Calculated properties

Crystal	Symmetry	Functional	Remark	Result
orthorhombic Ba₃ReO₅Cl₂	Cmcm	r2SCAN	-	Re–O nearest-neighbor distance 1.71 Å; Ba–O nearest-neighbor distance 2.62 Å; Ba–Cl nearest-neighbor distance 3.18 Å
orthorhombic Ca₃Pd	Cmcm	r2SCAN	-	(ρλ)_max (worst transport axis) 40.5 ×10⁻¹⁶ Ω m²
monoclinic La₃AsPO	P2₁/m	r2SCAN+rVV10	-	volume magnetization μ0M 0.015 T; spin polarization at the Fermi level -32 %
SrRhSi	P4/nmm	r2SCAN+rVV10	-	formation energy -0.83 eV atom⁻¹
Zr3RhPt2Al3	P-62m	r2SCAN	-	incompressibility 164 GPa
monoclinic RbLiMgBr₄	P2₁/m	r2SCAN+rVV10	-	Mg–Br nearest-neighbor distance 2.47 Å; Li–Br nearest-neighbor distance 2.51 Å; Rb–Br nearest-neighbor distance 3.37 Å
tetragonal Pd₅BiSb	P4/mmm	HSE06	-	calculated energy gap 0.00 eV
monoclinic Ba₂GeSe₂S₂	P2₁/m	r2SCAN+rVV10	-	electron effective mass along the b axis 0.40 m₀; electron mass 6° off the [101̄] direction 0.64 m₀; electron mass 13° off the [101] direction 1.8 m₀
hexagonal VZn₁₅	P6̄m2	r2SCAN	metallic, and in good metals electrons carry most of the heat	B/G 2.72; longitudinal wave velocity 4.34 km/s; shear wave velocity 2.16 km/s; Debye sound velocity vD 2.42 km/s; Debye temp. 297 K; κph,min 0.82 W/mK
triclinic AgSnH₂F₈	P1̄	r2SCAN+rVV10	-	H–F nearest-neighbor distance 1.01 Å; Sn–F nearest-neighbor distance 1.90 Å; Ag–F nearest-neighbor distance 2.07 Å
orthorhombic TiCuSi	Pnma	r2SCAN	-	elastic modulus c11 263 GPa; elastic modulus c12 127 GPa; elastic modulus c13 75.9 GPa; elastic modulus c22 236 GPa; elastic modulus c23 132 GPa; elastic modulus c33 286 GPa
hexagonal YPdSn	P6̄2m	r2SCAN	-	absorption cross section per unit volume of a small sphere in water from 400 to 700 nm 14 μm²/μm³; absorption cross section per unit volume of a small sphere in water from 700 to 1350 nm 3.3 μm²/μm³
monoclinic CaMnO₂Cl	C2/m	r2SCAN+U shifted to the HSE06 gap	-	refractive index at 589 nm at 39° to the c axis 1.80; 589 nm refractive index along an indicatrix axis inclined at 26° to a 2.01; nb(589 nm) 2.03
monoclinic Na₅Ca₂Al(PO₄)₄	Cc	r2SCAN shifted to the HSE06 gap	-	n(0) 1.56; optical permittivity ε_opt 2.43; real refractive index (589 nm) 1.57; optical anisotropy Δn in the long-wavelength limit 0.005; birefringence (λ = 589 nm) 0.005; Abbe's number 77
Na3CrNp2N6	C2/m	r2SCAN	-	electron effective mass along a direction 3° from [100] 3.2 m₀; electron effective mass along the b axis 3.7 m₀; me* at 3° from the ab-plane normal 16 m₀
Sr2(PO4)I	P21/c	r2SCAN	-	incompressibility 33 GPa
monoclinic Na₃Mg₂CoO₆	C2/m	r2SCAN+U	-	net spin moment 0.00 μB/atom
monoclinic Sc₄AsTe₂Se	P2/m	r2SCAN	-	formation energy -1.54 eV atom⁻¹
triclinic Sr₂ScMoO₆	P1̄	r2SCAN+U	-	formation energy -3.12 eV atom⁻¹
NaPuSnBr6	P-31c	HSE06	-	calculated smallest direct gap 2.90 eV
hexagonal NdCo₄B	P6/mmm	r2SCAN	-	Nd 5d electron count per atom (filled states) 2.5; Nd 5d-band center vs. EF (occupied states) -2.87 eV; Co 3d electron count per atom (filled states) 7.8; Co 3d-band center vs. EF (occupied states) -2.38 eV; B 2p electron count per atom (filled states) 2.7; B 2p-band center vs. EF (occupied states) -4.00 eV
Sr4Nb3O10(PO4)	P1	r2SCAN	-	P–O nearest-neighbor distance 1.51 Å; Nb–O nearest-neighbor distance 1.81 Å; Sr–O nearest-neighbor distance 2.44 Å
tetragonal YCo₂GeSi	I4mm	r2SCAN	-	interband imaginary permittivity ε″ at 0.5 eV 50; interband imaginary permittivity ε″ at 0.75 eV 38; interband imaginary permittivity ε″ at 1 eV 27; interband imaginary permittivity ε″ at 1.25 eV 20; interband imaginary permittivity ε″ at 1.5 eV 18; interband imaginary permittivity ε″ at 2 eV 12
hexagonal WMo₂Se₆	P6̄m2	r2SCAN shifted to the HSE06 gap with spin–orbit coupling	-	n⊥c (λ = 589 nm) 4.65; refractive index for 589 nm light polarised parallel to the c-axis 3.24
tetragonal Mg₄PtAu	P4/mmm	r2SCAN	-	reflectance at a wavelength of 450 nm 78 %; reflectance at a wavelength of 550 nm 73 %; reflectance at a wavelength of 633 nm 77 %; reflectance at a wavelength of 650 nm 77 %
orthorhombic Fe₃Pt₄Ga	Pmmm	r2SCAN	-	elastic modulus c44 122 GPa; elastic modulus c55 58.2 GPa; elastic modulus c66 73.8 GPa
tetragonal CaMg₃In₄	P4/mmm	r2SCAN	-	mean Bader basin volume V_Bader of Ca 14.7 Å³; mean Bader basin volume V_Bader of Mg 8.5 Å³; mean Bader basin volume V_Bader of In 37.8 Å³
orthorhombic AgNiPdO₄	Imma	r2SCAN+U	-	B/G 6.15; longitudinal wave velocity 5.15 km/s; shear wave velocity 1.88 km/s; Debye sound velocity vD 2.14 km/s; Debye temp. 281 K; κph,min 0.97 W/mK
orthorhombic CmSi₃N₅	P2₁2₁2₁	r2SCAN	-	electron effective mass me* along the a direction 34 m₀; electron effective mass along [001] 39 m₀
rhombohedral K₄ScPa₃Te₈	R3̄m	r2SCAN+rVV10	-	occupied Pa 5f band center relative to the valence band maximum -0.76 eV; Te 5s electron count per atom (filled states) 1.7; occupied Te 5s band center relative to the valence band maximum -11.59 eV; Te 5p electron count per atom (filled states) 4.6; occupied Te 5p band center relative to the valence band maximum -3.23 eV
monoclinic K₃Tl₄I₈	C2/m	r2SCAN+rVV10	-	N(EF) including spin-orbit coupling 0.16 per eV per atom
monoclinic Ta₅Nb₄Pd₂	C2/m	r2SCAN	-	partial DOS of Ta 5d states at EF per eV and Ta atom 0.67; partial DOS of Nb 4d states at EF per eV and Nb atom 0.75; partial DOS of Pd 4d states at EF per eV and Pd atom 0.26